The C-O pair (interstitial C and O off-centre on a vacant Ir site) in Ir [Fm-3m] (108-site supercell, 5.16 Å apart, sharing no host neighbours, C beside 6 Ir, O beside 3 Ir) was studied in DFT (r2SCAN), where its displacement of O off the lattice site equals 1.11 Å.